First-principles data

crystal & system & theory & HOMO level, with the atom-side vacuum level as zero [eV] & LUMO energy relative to the vacuum level on the atom's side [eV] \\
\hline
one Bi atom on suspended single-layer 1H-MoTe₂ containing one Mo vacancy & where it lands, in a periodic sheet of 62 atoms & HSE06+rVV10 on r²SCAN+rVV10 geometries & -4.89 & -4.08 \\
one Sb atom on suspended single-layer 1H-MoSe₂ containing one Mo vacancy & where it lands, in a periodic sheet of 80 atoms & HSE06+rVV10 on r²SCAN+rVV10 geometries & -5.28 & -4.44 \\